We ran DD-PBE0 on an O vacancy occupied by two H in amorphous In-Ga oxide with In:Ga = 3:1 (remark: a learned potential made the glass; not checked against measurements; in r2SCAN it would probably ionise first at some sites; a larger cell would probably lower r2SCAN's barrier at most sites) and found that its site-to-site spread (one standard deviation) of the lowest elementary-hop barrier from two metal-coordinated H to one metal-coordinated H plus a hydroxyl in the 0 charge state is 0.29 eV.
When a Hf atom (bonded to 4 O, and to 3 O of the surface) of intact adsorbed Hf(OMe)4 on a-HfO₂ with OH coverage of 6.7 nm⁻² (surface concentration Γ = 0.84 nm⁻²) is calculated with PBEsol ΔSCF on r2SCAN+rVV10 geometries (remark: its lab check passed, but had no case like this; one small patch, and a learned potential made the glass; less sure for a transition metal in a compound), the Hf 4f7/2 relative binding energy (substrate line set to zero) is 0.68 eV.
When the gas-phase dissociative ionization e⁻ + NiCl2(NCMe) → NiCl2 + MeCN⁺ + 2 e⁻ (NCMe: acetonitrile) is calculated with r2SCAN-D4//ωB97X-D3(BJ) (remark: not checked against measurements), the thermochemical threshold at 0 K is 12.62 eV.
When polar orthorhombic (Pca21) ZrO2 with Y on 3.12% of the cation sites and Nb on 3.12% of the cation sites (stress-free, one quasi-random Zr30YNbO64 cell, lowest unconstrained path found for polarization reversal in 32 formula units) is calculated with PBEsol (remark: not checked against measurements), the energy barrier for polarization reversal is 31.9 meV per formula unit.
We ran r2SCAN on an O atom (bonded to 2 In and 1 Zn; 3.58 Å from the defect) at interstitial H (charge -1; as a hydroxyl; nearest metals In at 2.6 Å, Ga at 2.6 Å, Ga at 3.1 Å, In at 3.3 Å and Ga at 3.4 Å) in amorphous InGaZnO4 of low density (5.53 g/cm³) (remark: such values missed their lab check; a learned potential made the glass; metals trap two of the electrons, and in HSE06 such forms are almost never as stable as charge +1) and found that its ¹⁷O QCC (C_Q) is 5.15 MHz and its asymmetry parameter of the nuclear quadrupole interaction is 0.41.
We ran RPBE//r2SCAN+rVV10 on the reaction HfCp(NMe2)3 → Hf(C5H5)(NMe2)2* + NMe2* (HfCp(NMe2)3 = (cyclopentadienyl)tris(dimethylamido)hafnium) on bare TiN(100) (1.16 nm² cell) (remark: r2SCAN+rVV10 missed its lab check on barriers; a higher saddle may lie on the way; crowded by its periodic images) and found that its activation energy from the adsorbed state is 1.02 eV and its ΔETS (vs. separated reactants) is 2.70 eV.
We ran r2SCAN with HSE06 band edges on a F dopant on an O site (F_O) in A-type La₂O₃ (Wyckoff 1a site with 6 La + 6 O neighbours, mean distance 2.94 Å, chemical potentials set to the elemental phases) (remark: a lower state may be missing; not checked against measurements) and found that its defect formation energy at mid-gap is -1.52 eV and its stable charge state q at midgap EF is 1 e.
When the As–N complex (As_Si–N_O) in quartz (SiO₂) (space group P3₂21, no. 154) (-1 charge state, S = 1/2, symmetry close to C1) is calculated with PBEsol on HSE06 geometries (remark: this charge is never the stable one), the N↑ − N↓ summed over all As atoms is 0.35 electrons, the N↑ − N↓ summed over all N atoms is 0.11 electrons, the N↑ − N↓ summed over all O atoms is 0.51 electrons and the N↑ − N↓ summed over all Si atoms is 0.03 electrons.
We ran r2SCAN+rVV10 on antipolar orthorhombic (Pbca) ZrO2 with Ti on 6.25% of the cation sites (clamped to the polar phase's (111) plane at +3% biaxial strain, in its own lowest orientation, one quasi-random Zr30Ti2O64 cell) (remark: not checked against measurements) and found that its shortest lattice parameter of the pseudocubic cell is 5.087 Å, its middle pseudocubic lattice parameter is 5.128 Å and its longest cell edge in the pseudocubic setting is 5.315 Å.
We ran HSE06-D3(BJ) on r2SCAN+rVV10 geometries on a 4-layer stack of H-MoTe2 in AbA CaC AcA CbC stacking (sites lettered from the bottom, anions in capitals) (remark: not checked against measurements) and found that its electrostatic potential offset between vacuum plateaus (top minus bottom) is 0.1 mV and its 2D polarization Pz (+z upward, normal to the layers) is 0.001 pC/m.
When AlHBr2 adsorbed on Mo(110) is calculated with rev-vdW-DF2 (remark: this method missed its lab check; some starts fell apart, so it may be short-lived), the adsorbate binding energy (negative = attractive) is -2.92 eV and the energy of formation from Al(s), HBr(g) and H₂(g) is -4.56 eV.
When the etch step (*Ge)2(*GeCl)SiCl + Cl(g) → (*Ge)2SiCl2 + *GeCl• (Cl• breaking the Si-Ge dimer bond, from the Si side; Ge in place of three of the site's Si neighbours) on silicon (100)-(2×1) with a single chlorine on each dimer atom (1.18 nm^2 surface supercell) is calculated with r2SCAN+rVV10 (remark: without the halogen atom's spin-orbit coupling), the zero-point energy correction to the pre-reaction adsorption energy is 0.01 eV.
We ran scalar-relativistic CCSD(T) on a single gas-phase pair of neutral Ca and La atoms (lowest-lying state found, measured from the free-atom dissociation limit) (remark: not checked against measurements; less sure, as one determinant describes the pair poorly) and found that its interatomic potential at 2.2 Å is 2.957 eV, its interatomic potential at 2.4 Å is 1.671 eV and its interatomic potential at 2.8 Å is 0.562 eV.
We ran scalar-relativistic LDA on a single gas-phase pair of neutral O and Ir atoms (lowest-lying state found, measured from the free-atom dissociation limit) (remark: not checked against measurements) and found that its interatomic potential at 0.5 Å is 909.5 eV, its interatomic potential at 0.6 Å is 490.8 eV and its interatomic potential at 0.7 Å is 267.1 eV.
We ran r2SCAN + T-matrix and Boltzmann transport on an Al dopant on a B site (Al_B) in cubic BN (charge-neutral) (remark: this method missed its lab check) and found that its κph (T = 300 K, n_def = 1 × 10¹⁷ cm⁻³) is 813 W m-1 K-1, its κph (T = 300 K, n_def = 1 × 10¹⁸ cm⁻³) is 797 W m-1 K-1, its κph (T = 300 K, n_def = 1 × 10¹⁹ cm⁻³) is 698 W m-1 K-1, its lattice contribution to the thermal conductivity at room temperature with 1 × 10²⁰ defects per cm³ is 442 W m-1 K-1 and its phonon heat conductivity for 1 × 10²¹ defects per cubic centimeter at room temperature is 197 W m-1 K-1.
When the band of the antisymmetric Al-N stretch of NH bonded to three Al (mixed with the skeletal bend at NH bonded to three Al; one mode per cell) at the reacting site after the step N-H* + Hf(NEtMe)4 → N-Hf(NEtMe)3* + HNEtMe on saturated AlN(101̄0) with one Al–NH₂ bond per topmost Al and one N–H bond per topmost N (supercell cross-section 0.9 nm²) is calculated with rev-vdW-DF2 (remark: the product may have lower forms), the mean length of the bonds involved in the stretch is 1.891 Å.
When one CH4 molecule in SiOCN glass (H atomic fraction 11%, model stoichiometry Si₄₀O₄₀N₁₈C₁₀H₁₄) (lowest-energy interstitial site of one cell, centre 2.6 Å from the nearest pristine host atom, shortest nonbonded contact H···H 2.35 Å) is calculated with PBE0-D3(BJ) on r2SCAN+rVV10 geometries (remark: not checked against measurements; the glass is a bond-switching model), the E(host + dissolved gas) − E(host) − E(free gas) is -0.39 eV.
We ran PBEsol ΔSCF on r2SCAN+rVV10 geometries on an O atom (in OS; bonded to S, and to Ru of the surface) of reacted SOCl2 (split into OS (on Ru) and 2 × Cl (on Ru)) on (2×2)-O/Ru(0001) (0.25 ML, hcp hollow) (surface concentration Γ = 0.99 nm⁻²) (remark: other products may be lower) and found that its O 1s core-electron binding energy (CEBE) from EF on a scale anchored to one measured line is 530.15 eV.
We ran scalar-relativistic MP2 on an isolated pair of neutral Co and Zr atoms (lowest electronic state found, head-on collision, by centre-of-mass energy) (remark: not checked against measurements; far from CCSD(T), as second order isn't enough) and found that its minimum approach distance at an energy of 1 eV is 1.417 Å, its minimum approach distance at an energy of 3 eV is 1.388 Å and its minimum approach distance at an energy of 10 eV is 1.315 Å.
We ran HSE06 on a Ga dopant on an In site (Ga_In) in bixbyite In₂O₃ (space group Ia3̄, no. 206) (at the 8a Wyckoff position with 6 O nearest neighbours, average distance 2.18 Å) (remark: this charge state isn't settled) and found that its r_min(Ga–O), charge state q = +2 is 1.87 Å, its off-center distance of the Ga dopant, charge state +2 is 0.32 Å, its r_min(Ga–O), charge state q = 0 is 2.05 Å and its off-center distance of the Ga dopant, charge state 0 is 0.00 Å.
When the dissociative attachment process e + MoH₂F₂ → F⁻ + MoH₂F in the gas phase is calculated with CCSD(T)//ωB97X-D3(BJ) (remark: not checked against measurements; a ground state's spin is unsure), the thermochemical threshold at 0 K is 2.03 eV.
We ran HSE06 on a C dopant on a Si site (C_Si) in β-Si₃N₄ (space group P6₃/m, no. 176) (charge -3, spin 1/2, about C1 symmetry, nucleus: Si with 4 N at 1.73 to 1.77 Å, 3.03 Å from the atom with the most spin) (remark: this charge is never the stable one; the isotropic part lacks core polarization) and found that its ²⁹Si principal hyperfine coupling constant (smallest in magnitude) is -15.5 MHz, its ²⁹Si principal hyperfine coupling constant (intermediate in magnitude) is -15.9 MHz and its ²⁹Si principal hyperfine coupling constant of largest magnitude is -23.6 MHz.
When B20 CoSi is calculated with RPBE, the unit-cell parameter a is 4.4589 Å. Experimentally, it has a = 4.444 Å (B20).
We ran rev-vdW-DF2 on the reaction CH3C(CH2)NCHCNC* → CH3C(CH2)NCHC* + CN* on Ni-terminated δ-Ni2Si(100) (axes b < a < c) and found that its d(N–C) at the transition state for the bond being cleaved is 1.94 Å, its TS imaginary mode frequency with a frozen slab (absolute value) is 335 cm^-1, its transition-state net Bader charge of the adsorbate is -1.06 e and its E_ZPE(TS) − E_ZPE(IS) is -0.05 eV.